First-principles data

Mg16GaAl12 (Cm)
functional: r²SCAN
Ga-site Vzz: 2.75 ×10²¹ V/m²
Ga quadrupolar asymmetry parameter ηQ: 0.45
Ga NQCC (absolute value): 11.4 MHz
highest nuclear quadrupole resonance frequency of gallium: 5.86 MHz

TlZnGaCl4 (#11)
functional: r2SCAN+rVV10
avg. Bader charge (Tl): 0.79 e
avg. Bader charge (Zn): 1.16 e
avg. Bader charge (Ga): 0.74 e
avg. Bader charge (Cl): -0.67 e

Nd5Bi3 (#193)
functional: r2SCAN+rVV10
avg. Bader charge (Nd): 1.03 e
avg. Bader charge (Bi): -1.71 e

Hf4Ir2Cu3 (#164)
functional: r²SCAN
formation energy per atom: -0.49 eV atom⁻¹